At the DFT (PBEsol) level, Cu2FeI4 (I-42m, no. 121) shows an electronic density of states near the Fermi level (within about 0.4 eV) of 0.446 states/eV per atom, an ω_max(Γ) of the simulation cell of 208.7 cm-1 and a largest on-site spin moment of 3.181 μ_B.